Simulation summary

- cubic TiMnSr₂O₆ (space group Fm-3m): r²SCAN+U and HSE06 strongest infrared line 236 cm-1, strongest infrared line's intensity 12874 km/mol, total infrared intensity 19722 km/mol, highest polar longitudinal frequency 791 cm-1
- CaSbAsO6 (space group P-31c): DFT (r2SCAN) strongest infrared line 526 cm-1, strongest infrared line's intensity 2552 km/mol, total infrared intensity 5875 km/mol, highest polar longitudinal frequency 734 cm-1